DFT results

Compound  Symmetry  Case  Functional  Remark  Result  lab value
thallium zinc telluride (Tl2Zn3Te4)  Ibam, no. 72  -  r2SCAN+rVV10  -  energy of formation -0.41 eV per atom  -
Pt-Hg-Zn compound Pt5HgZn4  P4/m, no. 83  (1 0 0)-oriented surface  r²SCAN  -  work function 4.54 eV  -
tantalum beryllium boride (TaBeB)  P63/mmc, no. 194  -  r²SCAN  -  density 11.26 g/cm³; energy above competing phases 18 meV/atom; cohesive energy 6.69 eV/atom; states at Fermi level 0.08 per eV per atom  -
VWO4  Pnc2  -  r2SCAN+U  -  volume 10.8 Å³ per atom  -
erbium indium oxide (Er7In9O24)  R-3, no. 148  -  r²SCAN  -  shear modulus 62 GPa; Young's modulus 165 GPa  -
W2Si3O12  C2/c  -  r²SCAN  -  highest vibration at Γ, without the longitudinal shift 1178 cm⁻¹; share of the strongest infrared line between 770 and 1250 cm⁻¹ in the strength of all 27 %; strength of the strongest infrared line between 770 and 1250 cm⁻¹ 5659 km/mol per formula unit; strength per volume of all the infrared lines between 770 and 1250 cm⁻¹ 76.50 km/mol per Å³; strongest infrared line between 770 and 1250 cm⁻¹ 935 cm⁻¹  -
rubidium tin antimonide (RbSn3Sb3)  Cmc21, no. 36  temperature: 300  Boltzmann equation in PET-MAD, on a structure that the potential relaxed and DFT didn't  -  share of the lattice thermal conductivity that is tunnelling between modes at 300 K by the Boltzmann equation in a learned potential 7.68 %; share of the heat-carrying phonons' scattering that is by four-phonon collisions at 300 K by the Boltzmann equation in a learned potential 11.7 %; free path beyond which half of the heat is carried at 300 K by the Boltzmann equation in a learned potential 14.0 nm; lattice thermal conductivity along a at 300 K by the Boltzmann equation in a learned potential 1.68 W/(m K); lattice thermal conductivity along b at 300 K by the Boltzmann equation in a learned potential 0.25 W/(m K); lattice thermal conductivity along c at 300 K by the Boltzmann equation in a learned potential 0.42 W/(m K)  -
iron fluoride (FeF4)  R-3c, no. 167  temperature: 300  r2SCAN+U  without scattering by spins  lattice thermal conductivity in its best direction at 300 K by the Boltzmann equation in r2SCAN+U 2.85 W/(m K); mean lattice thermal conductivity with one isotope of each element at 300 K by the Boltzmann equation in r2SCAN+U 2.23 W/(m K); lattice thermal conductivity along a at 300 K by the Boltzmann equation in r2SCAN+U 1.92 W/(m K); lattice thermal conductivity along b at 300 K by the Boltzmann equation in r2SCAN+U 1.92 W/(m K); lattice thermal conductivity along c at 300 K by the Boltzmann equation in r2SCAN+U 2.85 W/(m K)  -
XeCl2  I4/mmm, no. 139  -  HSE06  -  calculated band gap 4.39 eV  -
LaTiO2N  I212121, no. 24  -  r²SCAN  -  net moment 0.00 μB per atom  -
Y15Bi4Mg5AsSe15  R-3m  (01-12) surface  r2SCAN+rVV10  -  surface energy 0.71 J/m²  -
potassium hydride (KH)  P63/mmc, no. 194  -  r²SCAN  -  strongest infrared line 480 cm⁻¹; strength of the strongest infrared line 1807 km/mol per formula unit; strength per volume of all the infrared lines 61.21 km/mol per Å³; share of the strongest infrared line in the strength of all 66 %; highest vibration at Γ, without the longitudinal shift 834 cm⁻¹  -
mercury zinc selenide (Hg3Zn4Se7)  P63, no. 173  temperature: 900, bands: hse06, carriers: electrons, doping: 19  derived from AMSET without the carriers' screening of phonons (r2SCAN's bands fitted to HSE06's, with spin-orbit coupling), and from the phonons' Boltzmann equation (r2SCAN)  -  peak figure of merit with electrons at 900 K for the lattice scaled from 300 K 0.77  -
TlAlTiSiO6  I41/a, no. 88  -  r2SCAN+U  -  shear modulus 18 GPa; Young's modulus 45 GPa  -
CaAl4As4  P3m1  -  r²SCAN  -  density 3.57 g/cm³; cohesive energy 3.82 eV/atom  -
Ti-Mo-Rh compound Ti3Mo5Rh2  P4/mmm, no. 123  (1 1 1)-oriented surface  r²SCAN  -  surface energy 2.64 J/m²  -
SrTiO3  R-3c  gap: G0W0, wavelength: 193, thickness: 500  r2SCAN with independent particles and G0W0's gap, at long wavelengths  -  long-wave refractive index by independent particles 2.20; long-wave birefringence by independent particles 0.002  SrTiO3 (Pm-3m): refractive index = 2.409 (single crystal, at 589 nm); SrTiO3 (phase not stated): size of the birefringence = 0.001 (single crystal, 99% 18O-substituted, ferroelectric, approximate low-temperature maximum, zero field, rotating analyzer)
hafnium zirconium oxide (HfZrO4)  Pmma, no. 51  -  PBE0  -  net moment 0.00 μB per atom  -
Co3Pt  Pm-3m  -  r²SCAN  -  largest atomic moment 2.12 μB; magnetisation 1.53 T; size of the spin polarisation at Fermi level 67 %; lead of parallel spins over the best other order 165 meV per magnetic atom  Co3Pt (hexagonal, P63/mmc): saturation magnetisation = 1.382 T
Zr2TiGeO8  I-42m, no. 121  (1 1 2)-oriented surface  r²SCAN  -  surface energy 1.22 J/m²  -
CrSiS3  P-1, no. 2  -  HSE06  -  calculated least direct gap 1.96 eV  -
potassium barium hafnium telluride (KBa2HfTe5)  Cmcm, no. 63  -  r2SCAN+rVV10, from the optical spectrum  -  plasma energy of the free electrons 3.04 eV  -
Tl2CuCdScTe4  C2/m, no. 12  -  strained cells' levels (r2SCAN, without spin-orbit coupling)  -  holes' deformation potential 1.4 eV  -
lutetium hafnium nitride (Lu2Hf5N8)  I4/mmm, no. 139  -  r2SCAN, for the best-conducting or the mean polarisation  -  energy of the lowest plasmon for the best-conducting or the mean polarisation 1.79 eV  -